DFT results

cubic spinel CoFe<sub>2</sub>O<sub>4</sub>, transition: Curie | DFT (r2SCAN) | energy of disordered spins above the order: 41 meV per spin | share of their size that disordered spins keep: 101 % | change of pressure as the spins disorder: 0.3 GPa
KMnCl<sub>3</sub> (Imma) | r2SCAN+rVV10 | energy of formation: -2.0 eV per atom [lab value: KMnCl3 (phase not stated): formation enthalpy = -223.4 kcal/mol (298 K, solution calorimetry)]
ThCrH<sub>8</sub> (Amm2) | DFT (r2SCAN) | energy of formation: -0.2 eV per atom
VMn<sub>2</sub>Co<sub>3</sub>As<sub>3</sub> (C222<sub>1</sub>) | DFT (r2SCAN) | density: 7.39 g/cm³ | energy above competing phases: 27 meV/atom | cohesive energy: 4.12 eV/atom | states at Fermi level: 0.33 per eV per atom